First-principles data

Calculations on scission of a ring bond in cyclo[CCCHCHCCHCHCH]*, yielding CHCHCCCHCHCCH*, on Rh(100) with r2SCAN+rVV10//rev-vdW-DF2 (remark: the same calculation in rev-vdW-DF2 missed its lab check) yield an E_a from the adsorbed reactant of 0.93 eV.
Calculations on the reaction Hf(cyclo[CCHCHCHCH])CpCl2* → HfCpCl2* + cyclo[CCHCHCHCH]* on Hf/N-terminated HfN(100) with r2SCAN+rVV10//rev-vdW-DF2 (remark: the same calculation in rev-vdW-DF2 missed its lab check; the saddle is mainly another motion than the bond's breaking) yield an E_a from the adsorbed reactant of 1.30 eV.
Calculations on the reaction Si2Cl6* → SiCl2SiCl3* + Cl* on Co/Si-terminated CoSi(100) precovered with 2.6 acac per nm² (1.56 nm² cell, acac: acetylacetonate) with RPBE//rev-vdW-DF2 (remark: getting through the layer probably has a higher barrier; the reactant is unbound in this method, so this means little) yield an E_a from the adsorbed reactant of 2.18 eV.
Calculations on the reaction CH3OH* → CH3O* + H* on Mo(321) precovered with 1.8 acac per nm² (1.67 nm² cell, acac: acetylacetonate) with r2SCAN+rVV10//rev-vdW-DF2 (remark: the same calculation in rev-vdW-DF2 missed its lab check on clean surfaces' barriers; the layer has a lower arrangement that the search missed) yield an E_a from the adsorbed reactant of 0.31 eV and a reverse reaction barrier with respect to separately adsorbed products of 2.38 eV.
With RPBE//rev-vdW-DF2, we obtain for CHC(O)CHC(O)O* dissociation to CC(O)CHC(O)O* + H* at the (111) surface of platinum an E_a from the adsorbed reactant of 0.94 eV.
With rev-vdW-DF2, we obtain for CCCC(CF3)O* → CCCC(CF2)O* + F* on Al/Cu-terminated θ-CuAl2(101) (remark: this method missed its lab check; the surface itself rearranges) an E_a from the adsorbed reactant of 0.39 eV.
With optB88-vdW//rev-vdW-DF2, we obtain for the reaction CHNH* → HCN* + H* on Al-terminated D023-ZrAl3(110) (remark: the same calculation in rev-vdW-DF2 missed its lab check) an E_a from the adsorbed reactant of 1.25 eV.
Calculations on the elementary step CH3C(O)CC(CH3)O* → CH3CCC(CH3)O* + O* on RhAl(110) (Al/Rh termination) precovered with 5.9 O nm⁻² (cell cross-section 1.01 nm^2) with optB88-vdW//rev-vdW-DF2 (remark: the same calculation in rev-vdW-DF2 missed its lab check on clean surfaces' barriers; the surface itself rearranges) yield an E_a from the adsorbed reactant of 0.65 eV, a reverse reaction barrier with respect to separately adsorbed products of 1.11 eV and a transition-state energy relative to that on the clean surface, both referenced to the gas phase of -0.09 eV.
With optB88-vdW//rev-vdW-DF2, we obtain for the reaction Ru(cymene)(tmm)* → Ru(cyclo[C(CH(CH3)2)CHCHC(CH2)CHCH])(tmm)* + H* on Ru(0001) precovered with 5.0 O per nm² (1.59 nm² cell, cymene: p-cymene, tmm: trimethylenemethane) (remark: the same calculation in rev-vdW-DF2 missed its lab check on clean surfaces' barriers) an E_a from the adsorbed reactant of 0.71 eV and a transition-state energy relative to that on the clean surface, both referenced to the gas phase of 0.40 eV.
Calculations on the reaction cyclo[CH(SiI)CHCHCHCH]* → cyclo[CH(Si)CHCHCHCH]* + I* on Si/Ti-terminated C54-TiSi2(131) (axes a < b < c) with RPBE//rev-vdW-DF2 yield an E_a from the adsorbed reactant of 0.36 eV.
Calculations on ScBr3* → ScBr2* + Br* on Al/Sc-terminated Al3Sc(111) with 5.2 preadsorbed C2H5 per nm² (cell cross-section 1.16 nm^2) with r2SCAN+rVV10//rev-vdW-DF2 (remark: the same calculation in rev-vdW-DF2 missed its lab check on clean surfaces' barriers; the layer rearranges into a higher form than its reference, and a lower one may exist; getting through the layer probably has a higher barrier) yield an E_a from the adsorbed reactant of 0.84 eV and a transition-state energy relative to the gas-phase reactant of -0.63 eV.
With optB88-vdW//rev-vdW-DF2, we obtain for the reaction IrCp(CO)2* → Ir(cyclo[CCHCHCHCH])(CO)2* + H* on Ir(111) precovered with 3.7 NH per nm² (1.61 nm² cell) (remark: the same calculation in rev-vdW-DF2 missed its lab check on clean surfaces' barriers; an adsorbate's ring lies on the surface, and has nearly left its metal; the layer has a lower arrangement that the search missed; the layer rearranges into a higher form than its reference, and a lower one may exist; the search may have missed a lower arrangement of the layer) an E_a from the adsorbed reactant of 0.99 eV.
Calculations on H transfer to the surface (SiH4* → SiH3* + H*) on the Si-terminated (112) slab of tetragonal WSi2 with a preadsorbed Br layer of 6.4 atoms nm⁻² (cell cross-section 1.24 nm^2) with r2SCAN+rVV10//rev-vdW-DF2 (remark: the same calculation in rev-vdW-DF2 missed its lab check on clean surfaces' barriers; the surface itself rearranges; the layer has a lower arrangement that the search missed) yield an E_a from the adsorbed reactant of 0.83 eV.
Calculations on CH2CH* → C2H2* + H* on Al/Ru-terminated RuAl(110) with RPBE//rev-vdW-DF2 (remark: the saddle is mainly another motion than the bond's breaking) yield an E_a from the adsorbed reactant of 0.51 eV.
Calculations on the reaction SiCl3OH* → SiCl2OH* + Cl* on Si-terminated Mo3Si(110) precovered with 11.8 O per nm² (1.35 nm² cell) with r2SCAN+rVV10//rev-vdW-DF2 (remark: the same calculation in rev-vdW-DF2 missed its lab check on clean surfaces' barriers; the surface itself rearranges; it may split as it lands; the layer has a lower arrangement that the search missed) yield an E_a from the adsorbed reactant of 1.26 eV.
With rev-vdW-DF2, we obtain for *CHCHCHCHCH → *CHCHCH + *C2H2 on the Al-terminated (100) facet of NiAl (remark: this method missed its lab check) an E_a from the adsorbed reactant of 0.74 eV.
With RPBE//rev-vdW-DF2, we obtain for the reaction Si2H6* → SiH3SiH2* + H* on Ru/Si-terminated CsCl-type RuSi(110) with 3.1 PF3 per nm² preadsorbed (cell cross-section 0.97 nm^2) (remark: an adsorbate has partly split; it may split as it lands) an E_a from the adsorbed reactant of 0.67 eV.
With RPBE//rev-vdW-DF2, we obtain for SiHCl3* → SiHCl2* + Cl* over Si-terminated CoSi2(111) in the presence of 3.6 CO per nm² (cell cross-section 1.12 nm^2) (remark: the reactant is unbound in this method, so this means little) an E_a from the adsorbed reactant of 1.48 eV.
Calculations on the reaction SiCl2F2* → SiCl2F* + F* on Si-terminated ZrSi2(021) (axes c < a < b) with optB88-vdW//rev-vdW-DF2 (remark: the same calculation in rev-vdW-DF2 missed its lab check; DFT didn't follow the whole path) yield an E_a from the adsorbed reactant of 0.54 eV and a transition-state energy relative to the gas-phase reactant of 0.14 eV.
With RPBE//rev-vdW-DF2, we obtain for the reaction Cu(CH3C(CH2)CH3)* → Cu* + CH3C(CH2)CH3* on Al/Cu-terminated η2-CuAl(001) (axes b < c < a) an E_a from the adsorbed reactant of 1.03 eV.
Calculations on cyclo[CH(SiCl)CHCHCHCH]* splitting into cyclo[CH(Si)CHCHCHCH]* and Cl* on Si-terminated HfSi(210) (lattice axes b < c < a) with rev-vdW-DF2 (remark: this method missed its lab check) yield an E_a from the adsorbed reactant of 0.19 eV.
Calculations on the elementary step Mo(CO)6* → Mo(CO)5* + CO* on the Si-terminated tetragonal MoSi2(112) slab bearing 4.8 H per nm² (cell cross-section 1.65 nm^2) with optB88-vdW//rev-vdW-DF2 (remark: the same calculation in rev-vdW-DF2 missed its lab check on clean surfaces' barriers) yield an E_a from the adsorbed reactant of 0.73 eV.
With RPBE//rev-vdW-DF2, we obtain for the reaction Al(Me-amd)Cl* → Al(Me-amd)* + Cl* on Al-terminated Ni2Al3(10-11) (Me-amd: N,N'-dimethylacetamidinate) an E_a from the adsorbed reactant of 0.83 eV.
With optB88-vdW//rev-vdW-DF2, we obtain for AlH(CH3)2* dissociation to AlH(CH3)* and CH3* on Al–Ir-terminated IrAl(110) with an adlayer of 3.9 Al atoms nm⁻² (cell cross-section 1.02 nm^2) (remark: the same calculation in rev-vdW-DF2 missed its lab check on clean surfaces' barriers; it may split as it lands; the saddle is mainly another motion than the bond's breaking) an E_a from the adsorbed reactant of 0.75 eV.